Relaxed structures from a DFT study of interstitial O near the interface of HfO2/SiO2 on Si(110)

They can include metastable forms and reference structures, such as a clean host or a free molecule. Learned potentials proposed many of the starting structures, and made any amorphous part.

A periodic cell (H4Hf34O131Si122), relaxed in r2SCAN:
291
Lattice="10.8885 0 0 0 11.549 0 -0.6497 0.8591 35.8661" pbc="T T T"
Si 2.413 5.692 0.225
Si 8.004 5.983 0.26
Si 6.716 7.971 0.268
Si 7.925 10.041 0.324
Si 1.215 0.376 0.419
Si 6.754 3.955 0.396
Si 1.065 7.623 0.41
Si 6.488 0.361 0.533
Si 8.082 2.041 0.548
Si 2.636 2.174 0.479
Si 1.063 3.865 0.588
Si 2.525 9.367 0.742
Si 3.926 5.893 2.135
Si 5.372 7.796 2.238
Si 5.374 4.02 2.33
Si 9.292 5.89 2.289
Si 9.326 9.8 2.266
Si 10.818 0.082 2.382
Si 5.205 0.178 2.433
Si 9.452 2.007 2.425
Si 3.94 2.141 2.406
Si 10.66 7.822 2.385
Si 10.675 3.983 2.494
Si 4.012 9.703 2.467
Si 2.595 5.92 4.16
Si 6.655 7.819 4.218
Si 8.012 9.752 4.231
Si 1.248 0.132 4.287
Si 6.65 0.126 4.284
Si 8.008 2.047 4.278
Si 2.548 2.102 4.289
Si 1.205 4.028 4.339
Si 6.674 4 4.277
Si 8.02 5.916 4.262
Si 1.187 7.814 4.268
Si 2.55 9.724 4.328
Si 3.925 5.921 6.131
Si 5.293 7.832 6.135
Si 5.288 0.147 6.19
Si 3.935 2.079 6.183
Si 9.377 2.072 6.204
Si 5.292 4 6.174
Si 9.374 5.923 6.183
Si 10.74 7.837 6.204
Si 3.954 9.756 6.215
Si 9.368 9.76 6.17
Si 10.735 11.688 6.161
Si 10.736 4.007 6.258
Si 1.234 11.695 8.041
Si 2.584 2.079 8.103
Si 8.009 2.081 8.131
Si 6.644 4 8.096
Si 2.589 5.914 8.1
Si 7.993 5.932 8.078
Si 6.621 7.841 8.061
Si 1.238 7.853 8.105
Si 2.588 9.775 8.131
Si 7.982 9.763 8.091
Si 6.639 11.706 8.108
Si 1.223 3.998 8.173
Si 9.422 5.954 9.936
Si 10.7 11.687 9.877
Si 9.413 2.083 10.034
Si 5.318 3.985 10.037
Si 5.255 7.845 9.978
Si -0.137 7.878 10.003
Si 9.355 9.777 10.002
Si 5.28 11.712 10.028
Si 3.902 2.095 10.052
Si -0.154 4.032 10.096
Si 3.928 5.89 10.06
Si 3.921 9.787 10.085
Si 6.869 3.985 11.831
Si 8.099 5.963 11.828
Si 6.716 7.843 11.793
Si 1.122 11.697 11.761
Si 2.361 2.135 11.861
Si 1.249 7.832 11.903
Si 6.682 11.737 11.905
Si 8.125 2.024 12.002
Si 2.552 5.908 12.007
Si 2.52 9.811 12.009
Si 8.045 9.789 11.973
Si 1.032 4.041 12.149
Si 5.372 4.068 13.539
Si 5.145 0.418 13.643
Si 3.823 2.318 13.604
Si 5.395 7.983 13.685
Si -0.121 11.695 13.717
Si 4.08 5.985 13.813
Si 9.287 5.976 13.835
Si -0.058 7.756 13.818
Si 4.106 9.896 13.775
Si 9.514 9.665 13.871
Si 9.234 1.88 14.134
Si 10.451 3.972 14.173
O 1.262 11.852 14.655
H 5.815 0.709 14.911
H 8.283 6.189 14.914
O 6.401 8.316 14.93
O 3.269 2.766 15.122
O 5.625 3.917 15.202
O 0.875 7.78 15.2
O 3.507 5.454 15.293
O 8.783 9.31 15.308
O 8.225 1.47 15.386
O 3.888 9.657 15.394
O 0.279 4.223 15.655
Si 4.098 4.006 15.855
Si 7.289 9.212 15.941
O 6.855 10.774 16.075
Si 1.276 11.533 16.235
O 0.457 10.143 16.358
Si 7.61 0.569 16.625
Si 0.941 8.613 16.584
Si 3.465 9.902 16.919
O 2.727 11.348 16.906
O 0.517 1.15 16.986
Si -0.122 4.503 17.194
O 2.429 8.678 17.216
O 9.409 5.388 17.322
O 7.179 8.471 17.343
O 4.045 3.898 17.433
O 6.519 1.397 17.509
O 8.799 11.642 17.61
O -0.057 8.022 17.671
O 10.418 3.161 18.013
O 1.068 5.267 17.978
O 4.556 9.93 18.106
Si 0.483 1.925 18.388
O 7.05 5.888 18.605
Si 8.639 5.76 18.68
O 1.941 2.311 18.988
Si 6.506 1.801 19.096
O 8.983 7.331 19.144
Hf 6.846 7.933 19.193
Si 10.478 8.003 19.232
O 7.304 3.168 19.302
Hf 3.657 3.722 19.362
Hf 9.118 11.135 19.486
O -0.107 1.006 19.614
Si 1.259 5.55 19.59
O 4.768 7.897 19.642
O 5.002 2.058 19.736
Si 4.234 9.476 19.66
O 2.843 5.585 19.822
O 7.719 9.627 19.849
O 7.256 0.61 19.947
O 10.385 9.451 19.946
O 0.594 6.99 19.976
O 9.002 4.983 20.053
O 2.739 9.823 20.103
O 0.581 4.363 20.443
O 5.03 4.787 20.487
Hf 7.006 4.551 20.701
O 5.244 10.096 20.753
O 6.716 6.721 20.986
Hf 1.619 1.464 21.059
O 2.999 2.967 21.127
Hf 4.499 6.647 21.428
O 9.036 11.303 21.509
Hf 6.919 10.767 21.606
O 3.187 12.043 21.776
Hf 10.105 4.669 21.898
Hf 4.596 2.128 21.991
O 6.406 3.066 22.023
O 3.091 7.975 21.978
O 0.731 11.21 21.963
O 9.563 7.441 22.062
Hf 2.499 10.008 22.128
Hf 10.005 9.436 22.208
O 8.085 5.03 22.505
O 9.456 2.882 22.644
O 7.815 9.203 22.552
O 5.665 12.022 22.583
O 1.019 2.177 22.8
O 3.413 5.583 22.784
Hf 7.746 7.132 22.794
O 0.956 8.795 22.915
O 0.54 5.542 22.955
O 5.617 7.425 23.077
Hf 10.148 0.893 23.212
Hf 1.788 6.987 23.423
O 3.75 2.914 23.704
Hf 7.593 2.941 23.72
O 3.793 10.028 23.733
O 8.25 0.997 23.88
O 9.789 10.498 23.855
O 5.988 4.716 24.41
Hf 4.017 4.847 24.542
Hf 4.991 11.695 24.543
Hf 4.892 8.512 24.617
O 6.308 10.144 24.554
O 6.053 1.912 24.703
Hf 1.909 2.32 24.72
O 8.333 6.778 24.726
O 3.33 7.148 24.797
O 0.186 1.15 24.983
O 3.136 0.771 25.205
O 2.06 4.314 25.236
O 0.669 6.861 25.293
Hf 8.291 10.586 25.385
O 7.955 3.551 25.621
Hf 7.143 5.472 26.006
O 5.857 7.1 25.974
O 9.76 9.29 25.986
Hf 9.797 7.407 26.075
O 8.871 12.064 26.492
O 3.864 5.454 26.617
O 4.54 9.264 26.582
O 5.349 11.857 26.576
Hf 6.415 2.398 26.671
O 1.576 2.076 26.825
Hf 1.743 5.764 26.759
O 4.367 2.656 26.933
O 7.375 9.799 26.988
Hf -0.094 12.087 27.044
Hf 3.295 0.847 27.344
O 8.578 6.203 27.295
O 6.175 4.332 27.36
O 1.72 10.894 27.366
O 0.127 4.692 27.491
Hf 4.47 7.34 27.456
O 2.466 7.633 27.554
O -0.081 7.425 27.915
Hf 5.767 10.219 27.907
Hf 1.121 9.092 28.263
Hf 4.308 4.102 28.4
O 2.42 4.706 28.448
O -0.38 1.773 28.497
O 6.655 1.86 28.531
O 10.323 10.436 28.463
Hf 1.045 3.125 28.604
Hf 9.78 5.725 28.914
O 5.437 8.486 28.908
O 4.332 11.487 28.883
O 2.855 2.148 29.035
O 4.854 6.021 29.012
O 7.869 11.371 29.398
O 8.273 4.653 29.661
Si 9.303 10.658 29.715
Si 7.16 1.215 29.912
O 0.208 4.43 30.068
O 1.637 8.808 30.078
O 4.67 3.346 30.334
O 8.872 9.233 30.273
Hf 3.965 1.118 30.561
O 8.232 2.207 30.606
O 9.752 6.846 30.561
Hf 5.351 7.179 30.597
O 2.195 11.552 30.571
O 10.09 11.508 30.823
O 5.938 0.86 30.883
Si 8.136 3.779 31.004
O 7.201 7.418 31.167
Si 8.728 7.916 31.17
O 3.984 8.375 31.285
O 0.321 2.351 31.484
Si 2.406 8.524 31.483
Si 0.02 3.94 31.61
Si 5.177 4.102 31.7
O 4.757 5.637 31.742
O 6.784 4.016 31.846
Si -0.348 0.946 31.987
O 9.366 4.135 32.039
O 1.793 7.14 32.067
Si 2.188 11.299 32.167
O 3.529 12.131 32.517
O 1.083 4.658 32.612
O 2.163 9.706 32.561
O 9.087 8.352 32.711
O 9.219 1.204 32.9
O 4.472 3.189 32.855
O 0.811 11.826 32.883
Si 1.279 6.16 33.202
O -0.188 6.556 33.752
Si 9.57 7.648 34.048
Si 4.356 3.066 34.44
Si 8.92 1.239 34.455
O 2.263 6.295 34.527
O 8.367 6.895 34.838
O 8.029 2.522 34.908
O 2.81 3.129 34.931
O 8.252 11.376 34.941
O 5.104 4.401 35.029
H 5.106 8.8 34.988
O 4.989 1.693 35.061
O 10.237 8.756 35.063
O -0.551 1.492 35.174
H -0.505 4.543 35.297
O 1.476 11.507 35.743

A periodic cell (H4Hf34O131Si122, charge +1, net moment 1 μB), relaxed in r2SCAN:
291
Lattice="10.8885 0 0 0 11.549 0 -0.6497 0.8591 35.8661" pbc="T T T"
Si 2.4 5.85 0.162
Si 6.707 7.965 0.241
Si 2.557 9.853 0.235
Si 6.759 3.957 0.33
Si 8.025 5.991 0.257
Si 1.174 7.909 0.305
Si 7.898 10.028 0.312
Si 2.583 2.132 0.443
Si 1.236 0.216 0.546
Si 6.49 0.373 0.5
Si 8.102 2.04 0.493
Si 1.1 3.938 0.518
Si 3.923 5.96 2.073
Si 5.307 7.9 2.17
Si 3.884 9.797 2.219
Si 9.326 9.85 2.249
Si 5.356 4.063 2.261
Si 9.334 5.975 2.261
Si 10.724 7.909 2.273
Si 5.18 0.201 2.385
Si 10.774 0.159 2.442
Si 9.436 2.09 2.4
Si 3.928 2.179 2.356
Si 10.696 4.045 2.431
Si 2.593 5.98 4.105
Si 6.615 7.892 4.15
Si 6.635 0.185 4.231
Si 7.989 2.111 4.245
Si 6.659 4.068 4.217
Si 8.009 5.988 4.2
Si 1.186 7.889 4.202
Si 2.569 9.786 4.194
Si 7.995 9.804 4.196
Si 1.245 0.184 4.301
Si 2.546 2.151 4.254
Si 1.206 4.086 4.295
Si 5.281 0.194 6.145
Si 5.29 4.057 6.13
Si 3.912 5.978 6.088
Si 9.358 5.988 6.133
Si 5.282 7.884 6.09
Si 10.741 7.89 6.145
Si 3.932 9.815 6.128
Si 9.355 9.811 6.135
Si 10.722 0.188 6.157
Si 3.93 2.137 6.152
Si 9.365 2.129 6.173
Si 10.725 4.062 6.212
Si 1.22 0.198 8.033
Si 7.995 5.978 8.045
Si 6.608 7.891 8.026
Si 6.63 0.204 8.07
Si 2.572 2.128 8.072
Si 8.004 2.125 8.105
Si 1.205 4.055 8.14
Si 6.636 4.053 8.062
Si 2.58 5.963 8.064
Si 1.225 7.907 8.062
Si 2.585 9.82 8.071
Si 7.978 9.804 8.061
Si 9.411 6.004 9.918
Si 10.694 11.721 9.874
Si 3.891 2.14 10.026
Si 9.398 2.128 10.026
Si 5.31 4.027 10.01
Si 3.911 5.936 10.032
Si -0.131 7.918 9.979
Si 5.25 7.884 9.953
Si 3.908 9.831 10.042
Si 9.343 9.817 9.983
Si 5.272 11.751 9.989
Si -0.159 4.068 10.08
Si 2.358 2.163 11.843
Si 6.852 4.032 11.814
Si 8.094 6.001 11.818
Si 6.697 7.886 11.785
Si 1.112 11.73 11.762
Si 1.24 7.877 11.896
Si 6.668 11.779 11.876
Si 8.114 2.059 12.002
Si 2.543 5.935 11.991
Si 2.532 9.842 11.991
Si 8.04 9.821 11.959
Si 1.021 4.075 12.144
Si 5.365 4.094 13.536
Si 5.155 0.451 13.631
Si 3.81 2.35 13.599
Si 5.389 8 13.693
Si -0.123 11.712 13.722
Si 4.051 6.016 13.811
Si 9.28 5.999 13.826
Si -0.062 7.776 13.818
Si 4.104 9.935 13.785
Si 9.497 9.686 13.868
Si 9.221 1.898 14.14
Si 10.448 3.991 14.176
O 1.248 11.861 14.677
H 5.832 0.789 14.887
H 8.282 6.207 14.912
O 6.379 8.314 14.957
O 3.265 2.786 15.122
O 5.612 3.96 15.201
O 0.853 7.792 15.212
O 3.484 5.474 15.288
O 8.766 9.319 15.304
O 8.24 1.475 15.415
O 3.891 9.705 15.406
O 0.267 4.24 15.666
Si 4.085 4.032 15.854
Si 7.277 9.225 15.947
O 6.839 10.788 16.061
Si 1.253 11.536 16.255
O 0.439 10.144 16.38
Si 7.606 0.566 16.636
Si 0.935 8.617 16.599
Si 3.457 9.921 16.934
O 2.701 11.359 16.937
O 0.482 1.146 17.005
Si -0.134 4.509 17.206
O 2.433 8.684 17.21
O 9.401 5.401 17.337
O 4.027 3.921 17.434
O 7.178 8.511 17.369
O 6.518 1.389 17.53
O 8.773 11.608 17.639
O -0.039 8.023 17.709
O 10.396 3.167 18.024
O 1.056 5.258 18.009
O 4.541 9.947 18.131
Si 0.455 1.928 18.401
O 7.043 5.893 18.624
Si 8.634 5.768 18.695
O 1.917 2.312 18.997
Si 6.502 1.791 19.115
O 8.975 7.339 19.16
Hf 6.842 7.938 19.207
O 7.3 3.157 19.324
Si 10.475 8.004 19.264
Hf 3.636 3.722 19.36
Hf 9.105 11.116 19.514
O -0.133 1.01 19.636
Si 1.239 5.54 19.621
O 4.989 2.054 19.74
O 4.766 7.911 19.672
Si 4.232 9.491 19.686
O 2.825 5.583 19.853
O 7.707 9.611 19.927
O 7.247 0.606 19.985
O 0.57 6.975 20.018
O 10.377 9.446 19.989
O 8.993 4.987 20.067
O 2.729 9.799 20.131
O 0.567 4.349 20.476
O 5.015 4.788 20.485
Hf 6.99 4.55 20.706
O 5.235 10.118 20.785
O 6.702 6.725 21.007
Hf 1.595 1.466 21.065
O 2.978 2.964 21.134
Hf 4.479 6.639 21.427
O 9.034 11.284 21.544
Hf 6.913 10.778 21.659
O 3.16 12.028 21.763
Hf 10.081 4.666 21.916
Hf 4.575 2.099 21.967
O 6.372 3.059 22.035
O 3.084 7.965 22.034
O 0.706 11.202 21.994
O 9.527 7.46 22.089
Hf 2.468 10 22.143
Hf 9.988 9.448 22.278
O 8.055 5.021 22.5
O 5.624 12.018 22.636
O 9.433 2.886 22.671
O 7.804 9.233 22.679
O 1.012 2.159 22.821
O 3.4 5.562 22.8
Hf 7.726 7.118 22.816
O 0.511 5.548 22.983
O 0.935 8.777 22.958
O 5.602 7.403 23.094
Hf 10.117 0.899 23.217
Hf 1.77 6.974 23.466
O 3.756 2.852 23.722
Hf 7.557 2.917 23.728
O 8.177 0.961 23.795
O 3.757 10.041 23.75
O 9.818 10.539 23.939
O 5.978 4.65 24.429
Hf 4.014 4.799 24.527
Hf 4.836 8.499 24.599
O 6.24 10.144 24.618
Hf 4.928 11.713 24.584
Hf 1.876 2.286 24.749
O 8.341 6.61 24.718
O 6.064 1.874 24.815
O 3.325 7.111 24.842
O 0.094 1.273 25.012
O 3.101 0.774 25.294
O 2.083 4.251 25.269
O 0.69 6.786 25.358
Hf 8.184 10.537 25.364
O 7.981 3.505 25.628
O 9.471 9.095 25.906
Hf 7.12 5.429 26.009
O 5.872 7.087 25.975
Hf 9.764 7.253 26.084
O 8.763 12.101 26.435
O 3.921 5.399 26.633
O 4.503 9.225 26.562
O 1.179 10.392 26.578
O 5.262 11.833 26.633
Hf 6.559 2.318 26.75
Hf 1.76 5.65 26.801
O 1.592 2.008 26.906
Hf -0.242 12.1 26.995
O 4.474 2.62 27.145
O 7.339 9.95 27.107
O 8.559 6.094 27.322
Hf 3.358 0.947 27.441
O 6.296 4.246 27.432
Hf 4.448 7.341 27.432
O 0.146 4.654 27.569
O 2.429 7.499 27.61
O 2.144 10.737 27.664
Hf 5.664 10.224 27.912
O -0.183 7.379 27.972
Hf 1.054 8.967 28.238
Hf 4.435 4.199 28.423
O -0.457 1.776 28.483
O 2.478 4.54 28.456
O -0.476 10.52 28.473
O 6.833 1.614 28.557
Hf 1.035 3.036 28.703
O 5.309 8.514 28.919
Hf 9.754 5.653 28.977
O 4.927 6.073 29.01
O 4.358 11.522 29.047
O 2.692 1.909 29.282
O 8.232 4.638 29.766
O 8.099 11.307 29.76
Si 9.574 10.669 29.862
Si 7.34 1.164 30.014
O 0.197 4.342 30.134
O 1.707 8.936 30.064
O 4.754 3.329 30.314
O 9.331 9.173 30.325
Hf 4.151 1.193 30.636
O 9.743 6.728 30.645
Hf 5.368 7.254 30.612
O 8.364 2.216 30.663
O -0.374 11.482 30.892
O 6.065 0.94 30.98
O 7.239 7.621 30.977
Si 8.186 3.76 31.113
Si 8.811 7.92 31.176
O 3.996 8.422 31.364
Si 2.396 8.501 31.466
O 0.465 2.325 31.652
Si 0.075 3.907 31.708
Si 5.229 4.079 31.72
O 4.868 5.626 31.71
O 1.826 7.045 31.903
O 6.816 3.916 31.954
Si -0.171 0.906 32.144
O 9.419 4.098 32.139
O 3.319 11.794 32.144
O 1.993 9.524 32.65
O 1.133 4.664 32.667
O 8.993 8.331 32.737
O 4.423 3.116 32.791
O 9.313 1.105 32.92
Si 2.305 11.028 33.14
Si 1.315 6.205 33.164
O 0.896 11.816 33.166
O -0.15 6.639 33.669
Si 9.59 7.683 34.063
Si 4.348 3.059 34.417
Si 8.957 1.148 34.482
O 2.298 6.411 34.468
O 2.786 10.916 34.706
O 8.129 2.489 34.894
O 2.805 3.067 34.904
O 5.108 4.407 34.938
O 8.437 6.88 34.872
H 5.144 8.79 34.925
O 8.167 11.327 34.873
O 5.027 1.69 34.982
O 10.247 8.842 34.993
O -0.538 1.255 35.257
H -0.505 4.617 35.254

A periodic cell (H4Hf34O131Si122, charge -2), relaxed in r2SCAN:
291
Lattice="10.8885 0 0 0 11.549 0 -0.6497 0.8591 35.8661" pbc="T T T"
Si 2.413 5.878 0.107
Si 6.745 7.995 0.239
Si 2.571 9.89 0.188
Si 8.046 6.008 0.266
Si 1.198 7.943 0.267
Si 7.93 10.067 0.317
Si 6.774 3.979 0.375
Si 6.519 0.406 0.515
Si 8.131 2.072 0.52
Si 2.596 2.156 0.477
Si 1.125 3.969 0.516
Si 1.26 0.236 0.569
Si 3.937 5.986 2.052
Si 5.326 7.93 2.164
Si 3.89 9.814 2.199
Si 5.371 4.097 2.298
Si 9.359 6.007 2.27
Si 10.758 7.936 2.26
Si 9.35 9.868 2.259
Si 5.194 0.217 2.392
Si 10.778 0.192 2.449
Si 9.459 2.126 2.423
Si 3.956 2.202 2.377
Si 10.718 4.083 2.431
Si 2.613 6.009 4.097
Si 6.631 7.911 4.15
Si 6.654 0.203 4.234
Si 6.678 4.097 4.243
Si 8.029 6.018 4.207
Si 1.206 7.912 4.199
Si 2.592 9.81 4.189
Si 8.011 9.825 4.2
Si 1.265 0.2 4.299
Si 7.999 2.14 4.256
Si 2.562 2.175 4.263
Si 1.229 4.11 4.294
Si 5.297 0.216 6.146
Si 5.3 4.083 6.145
Si 3.927 5.999 6.087
Si 9.377 6.008 6.138
Si 5.297 7.91 6.09
Si 10.761 7.913 6.145
Si 3.949 9.831 6.125
Si 9.374 9.827 6.138
Si 10.741 0.209 6.156
Si 9.383 2.146 6.175
Si 3.949 2.153 6.155
Si 10.742 4.086 6.21
Si 1.239 0.208 8.033
Si 8.005 6.001 8.045
Si 6.623 7.906 8.025
Si 6.645 0.22 8.07
Si 2.59 2.146 8.074
Si 8.017 2.146 8.105
Si 1.224 4.066 8.136
Si 6.652 4.069 8.07
Si 2.594 5.981 8.064
Si 1.242 7.921 8.064
Si 2.602 9.839 8.069
Si 7.991 9.825 8.063
Si 9.425 6.012 9.913
Si -0.178 11.742 9.873
Si 9.416 2.137 10.018
Si 3.906 2.151 10.027
Si 5.325 4.042 10.016
Si 3.929 5.946 10.032
Si -0.124 7.935 9.974
Si 5.262 7.901 9.952
Si 3.924 9.842 10.041
Si 9.36 9.831 9.982
Si 5.286 11.767 9.992
Si -0.149 4.088 10.069
Si 2.372 2.182 11.849
Si 6.868 4.033 11.822
Si 8.103 6.01 11.81
Si 6.712 7.888 11.783
Si 1.128 11.743 11.761
Si 1.256 7.884 11.884
Si 6.682 11.783 11.877
Si 8.127 2.068 11.992
Si 2.557 5.954 11.989
Si 8.046 9.833 11.954
Si 2.536 9.859 11.986
Si 1.036 4.084 12.13
Si 5.377 4.108 13.539
Si 5.159 0.456 13.627
Si 3.832 2.354 13.597
Si 5.394 8.015 13.682
Si -0.118 11.716 13.718
Si 4.074 6.018 13.805
Si 9.296 6.008 13.816
Si -0.054 7.791 13.799
Si 4.113 9.936 13.768
Si 9.503 9.691 13.86
Si 9.234 1.902 14.129
Si 10.453 3.998 14.161
O 1.255 11.849 14.681
H 5.849 0.747 14.886
H 8.303 6.228 14.905
O 6.383 8.327 14.953
O 3.275 2.795 15.121
O 5.624 3.959 15.21
O 0.866 7.808 15.195
O 3.502 5.487 15.292
O 8.774 9.325 15.301
O 8.244 1.484 15.406
O 3.885 9.715 15.395
O 0.265 4.232 15.661
Si 4.095 4.039 15.853
Si 7.286 9.225 15.946
O 6.854 10.789 16.082
Si 1.26 11.535 16.258
O 0.44 10.147 16.4
Si 7.617 0.578 16.632
Si 0.94 8.618 16.588
Si 3.463 9.919 16.924
O 2.705 11.356 16.945
O 0.501 1.154 17.006
Si -0.138 4.498 17.199
O 2.437 8.682 17.204
O 9.393 5.383 17.333
O 4.03 3.921 17.435
O 7.186 8.496 17.36
O 6.526 1.399 17.526
O 8.792 11.637 17.633
O -0.036 8.004 17.686
O 10.399 3.159 18.025
O 1.048 5.253 17.998
O 4.551 9.937 18.118
Si 0.467 1.926 18.407
O 7.041 5.892 18.608
Si 8.629 5.756 18.691
O 1.926 2.315 19.001
Si 6.504 1.792 19.116
O 8.982 7.328 19.148
Hf 6.844 7.934 19.206
Si 10.48 7.992 19.244
O 7.301 3.16 19.325
Hf 3.652 3.706 19.365
Hf 9.108 11.117 19.505
O -0.12 1.005 19.636
Si 1.24 5.526 19.611
O 4.994 2.05 19.739
O 4.769 7.901 19.659
Si 4.242 9.483 19.676
O 2.824 5.562 19.837
O 7.721 9.616 19.884
O 7.252 0.604 19.974
O 0.58 6.969 19.998
O 10.387 9.437 19.961
O 8.988 4.982 20.066
O 2.745 9.813 20.121
O 0.559 4.343 20.467
O 5.02 4.79 20.484
Hf 6.991 4.545 20.719
O 5.258 10.103 20.764
O 6.717 6.717 20.994
Hf 1.601 1.461 21.087
O 2.99 2.958 21.14
Hf 4.484 6.638 21.442
O 9.038 11.285 21.527
Hf 6.921 10.775 21.657
O 3.17 12.028 21.781
Hf 10.085 4.667 21.922
Hf 4.574 2.112 22.02
O 6.376 3.061 22.038
O 3.075 7.959 21.995
O 0.719 11.191 21.981
O 9.553 7.426 22.086
Hf 2.486 9.992 22.146
Hf 10 9.427 22.241
O 8.061 5.02 22.511
O 7.816 9.196 22.593
O 5.638 12.011 22.618
O 9.45 2.889 22.682
O 1.018 2.147 22.837
O 3.398 5.566 22.796
Hf 7.738 7.112 22.82
O 0.531 5.529 22.975
O 0.946 8.775 22.951
O 5.611 7.397 23.079
Hf 10.129 0.885 23.243
Hf 1.773 6.968 23.468
O 3.741 2.876 23.736
O 3.778 10.012 23.74
O 8.203 0.976 23.819
Hf 7.559 2.915 23.751
O 9.797 10.497 23.884
O 5.965 4.664 24.423
Hf 4.002 4.831 24.559
Hf 4.887 8.489 24.625
O 6.293 10.119 24.564
Hf 4.961 11.675 24.59
O 8.324 6.693 24.738
O 6.032 1.879 24.77
Hf 1.895 2.274 24.79
O 3.336 7.128 24.806
O 0.156 1.165 25.02
O 3.118 0.741 25.264
O 2.059 4.261 25.264
O 0.681 6.772 25.346
Hf 8.267 10.493 25.416
O 7.95 3.506 25.634
Hf 7.125 5.419 26.026
O 5.844 7.062 25.97
O 9.713 9.167 25.953
Hf 9.793 7.292 26.121
O 8.841 12.016 26.451
O 3.869 5.403 26.625
O 4.506 9.238 26.554
O 5.324 11.802 26.603
Hf 6.415 2.292 26.755
Hf 1.725 5.633 26.837
O 1.579 2.033 26.915
O 7.373 9.759 27.029
Hf -0.135 12.074 27.07
O 4.382 2.53 27.196
O 8.55 6.102 27.322
O 6.217 4.241 27.398
Hf 4.413 7.323 27.439
O 1.667 10.844 27.375
Hf 3.243 0.751 27.452
O 0.126 4.639 27.574
O 2.406 7.528 27.59
Hf 5.73 10.18 27.919
O -0.17 7.376 27.976
Hf 1.052 9.027 28.289
O 10.293 10.458 28.442
O 6.755 1.608 28.538
O -0.475 1.774 28.488
Hf 4.415 4.144 28.473
O 2.457 4.478 28.455
Hf 1.047 2.989 28.772
O 5.357 8.474 28.872
O 4.226 11.278 28.899
Hf 9.746 5.632 28.983
O 4.835 6.063 29.006
O 2.6 1.728 29.323
O 8.281 4.493 29.691
O 7.911 11.226 29.653
Si 9.423 10.648 29.812
Si 7.131 1.076 30.011
O 0.211 4.37 30.117
O 1.566 8.88 30.077
O 4.748 3.391 30.308
O 9.228 9.171 30.347
O 9.651 6.706 30.643
Hf 5.301 7.253 30.628
O 8.139 2.103 30.727
Hf 3.834 0.749 30.758
O 10.301 11.562 30.799
O 5.832 12.283 30.886
O 7.175 7.607 31.024
Si 8.145 3.685 31.082
Si 8.741 7.905 31.2
O 4.01 8.458 31.346
O 2.762 10.659 31.261
Si 2.427 8.823 31.538
O 0.462 2.33 31.577
Si 0.079 3.922 31.688
Si 5.205 4.12 31.707
O 4.828 5.668 31.729
O 6.811 4.014 31.915
O 1.862 7.212 31.882
Si -0.195 0.898 32.079
O 9.404 4.023 32.081
O 1.116 4.753 32.601
O 3.369 0.855 32.689
O 8.958 8.322 32.755
O 9.333 1.17 32.925
O 4.458 3.27 32.858
O 2.057 9.41 33.039
Si 2.393 11.08 33.013
O 0.855 11.698 33
Si 1.356 6.318 33.084
O -0.117 6.687 33.666
Si 9.601 7.691 34.069
Si 4.345 3.089 34.438
O 2.315 6.412 34.437
Si 9.015 1.195 34.49
O 2.768 11.053 34.715
O 8.186 2.527 34.934
O 2.808 3.091 34.946
O 8.466 6.858 34.888
H 5.176 8.824 34.928
O 8.225 11.376 34.901
O 5.071 1.747 35.016
O 5.074 4.436 35.044
O 10.207 8.86 35.021
O -0.46 1.299 35.229
H -0.487 4.626 35.263
